Within rev-vdW-DF2, an ultrathin sheet of HfSe<sub>6</sub>TaZr in R3 (1-layer-thick film) is found to have a density of electronic states g(E) within roughly 0.2 eV on either side of the Fermi level of 0.418 states/eV per atom. Ni<sub>3</sub>Pt<sub>4</sub>W<sub>2</sub> in C2/m was studied in BLYP, where its density of electronic states g(E) within roughly 0.2 eV on either side of the Fermi level equals 0.476 states/eV per atom. The (10-11) surface plane of BaFe<sub>2</sub>H<sub>6</sub> in P6/mmm (12.3 Å slab) was studied in r²SCAN, where its density of electronic states g(E) within roughly 0.2 eV on either side of the Fermi level equals 0.133 states/eV per atom, its spin polarisation near the Fermi level equals -33.65 % and its largest local spin magnetic moment μ<sub>spin</sub> equals 2.686 μB. Within GGA-PBEsol, the (010) surface of RuCoCu2Al5 in Imm2 (6.2 Å film) is found to have a density of electronic states g(E) within roughly 0.2 eV on either side of the Fermi level of 0.617 states/eV per atom, a spin polarisation near the Fermi level of 1.24 % and a largest local spin magnetic moment μ<sub>spin</sub> of 0.389 μB. The (10-10) surface of Sc3As2S in P-3m1 (16.3 Å film) was studied in GGA-PBEsol, where its density of electronic states g(E) within roughly 0.2 eV on either side of the Fermi level equals 0.597 states/eV per atom. Within r²SCAN+rVV10, the (110) surface plane of AlCo<sub>2</sub>Ir in P4/mmm (5.5 Å slab) (remark: doubtful) is found to have a density of electronic states g(E) within roughly 0.2 eV on either side of the Fermi level of 0.570 states/eV per atom and a spin polarisation near the Fermi level of -26.05 %. Within r²SCAN+rVV10, the (111) surface of Ni8N in Fm-3m (12.3 Å film) is found to have a density of electronic states g(E) within roughly 0.2 eV on either side of the Fermi level of 1.188 states/eV per atom, a spin polarisation near the Fermi level of -52.12 % and a largest local spin magnetic moment μ<sub>spin</sub> of 1.000 μB. HfOTi<sub>2</sub> in Cmmm was studied in HSEsol+SOC, where its density of electronic states g(E) within roughly 0.2 eV on either side of the Fermi level equals 0.370 states/eV per atom and its average Fermi velocity equals 4.335 10⁵ m/s. Within GGA-PBEsol, the (11-20) surface plane of BaGa<sub>2</sub>LaPd<sub>2</sub> in P-3m1 (4.5 Å slab) (remark: doubtful) is found to have a density of electronic states g(E) within roughly 0.2 eV on either side of the Fermi level of 0.928 states/eV per atom. Within HSE06, the (11-20) surface plane of Ag<sub>2</sub>Ca<sub>4</sub>GaIn in R-3m (13.0 Å slab) is found to have a density of electronic states g(E) within roughly 0.2 eV on either side of the Fermi level of 0.497 states/eV per atom. Within r²SCAN, the (111) surface plane of NiRh<sub>3</sub> in Pm-3m (10.7 Å slab) is found to have a density of electronic states g(E) within roughly 0.2 eV on either side of the Fermi level of 0.961 states/eV per atom, a spin polarisation near the Fermi level of -38.87 % and a largest local spin magnetic moment μ<sub>spin</sub> of 1.024 μB. Within GGA-PBEsol, the (001) surface plane of InS<sub>4</sub>Se<sub>4</sub>Ta<sub>4</sub> in F-43m (15.6 Å slab) is found to have a density of electronic states g(E) within roughly 0.2 eV on either side of the Fermi level of 0.369 states/eV per atom. Within optB88-vdW, the (001) surface plane of Al<sub>4</sub>Cu<sub>2</sub>Ti<sub>3</sub> in C2/m (20.3 Å slab) is found to have a density of electronic states g(E) within roughly 0.2 eV on either side of the Fermi level of 0.623 states/eV per atom. AsCrMnRu in F-43m was studied in HSE06 (remark: doubtful), where its density of electronic states g(E) within roughly 0.2 eV on either side of the Fermi level equals 0.189 states/eV per atom, its spin polarisation near the Fermi level equals -26.32 % and its largest local spin magnetic moment μ<sub>spin</sub> equals 4.131 μB. Within r²SCAN, the (10-10) surface of Co2NiSi3 in P-3m1 (13.5 Å film) is found to have a density of electronic states g(E) within roughly 0.2 eV on either side of the Fermi level of 0.551 states/eV per atom. The (10-10) surface plane of AgCePb in P6<sub>3</sub>mc (4.2 Å slab) was studied in r²SCAN, where its density of electronic states g(E) within roughly 0.2 eV on either side of the Fermi level equals 2.894 states/eV per atom, its spin polarisation near the Fermi level equals 72.14 % and its largest local spin magnetic moment μ<sub>spin</sub> equals 0.956 μB.